Calculations on CdSn3Se4 in P4/mmm with r²SCAN+SOC yield a density of states within about 0.2 eV of the Fermi energy of 0.077 states/eV per atom.
Calculations on Ti5Ir3 in P4/mmm with HISS yield a density of states within about 0.2 eV of the Fermi energy of 0.203 states/eV per atom.
Calculations on V2MoRu in P4/mmm with HSE12s yield a density of states within about 0.2 eV of the Fermi energy of 0.334 states/eV per atom and an average band velocity magnitude at EF of 5.190 10⁵ m/s.
Calculations on SrAg2GaGe in Imm2 with r²SCAN+SOC yield a density of states within about 0.2 eV of the Fermi energy of 0.355 states/eV per atom.
Calculations on SrZrPt2 in P4/mmm with GGA-PBEsol yield a density of states within about 0.2 eV of the Fermi energy of 0.598 states/eV per atom, a Hill shear modulus of 39.58 GPa, a Hill Young's modulus EH of 104.6 GPa, an elastic modulus C11 of 157.8 GPa, an elastic modulus C12 of 82.12 GPa and an elastic modulus C13 of 59.08 GPa.
Calculations on MgFePt2 in P4/mmm (+0.5% biaxial strain in the (001) plane) with rVV10 yield a density of states within about 0.2 eV of the Fermi energy of 0.529 states/eV per atom, an average band velocity magnitude at EF of 4.873 10⁵ m/s, a spin polarization ratio near the Fermi energy of -50.38 %, a highest spin magnetic moment among all atomic sites of 3.086 μ_B, an energy difference ΔE with respect to the unstrained lattice of 0.428 meV/atom and an average of the two in-plane principal stresses (tension taken as positive) of 1.004 GPa.
With r²SCAN, we obtain for MnFe2Pd3 in P4/mmm (on the lattice of MnFe2Co3) a density of states within about 0.2 eV of the Fermi energy of 0.782 states/eV per atom, a spin polarization ratio near the Fermi energy of -76.44 % and a highest spin magnetic moment among all atomic sites of 3.898 μ_B.
Calculations on Mg3Ru2Ag in P4/mmm with BEEF-vdW yield a density of states within about 0.2 eV of the Fermi energy of 0.704 states/eV per atom, a spin polarization ratio near the Fermi energy of -33.45 % and a highest spin magnetic moment among all atomic sites of 0.773 μ_B.